CuAu-ordered GaAlAs₂ (P4̄m2, no. 115), vanadium substituting for Ga, an ordered alloy by HSE06 => distance from the V atom to its nearest neighbour, As (charge -1) 2.51 Å, displacement of the V atom from the lattice site (charge -1) 0.13 Å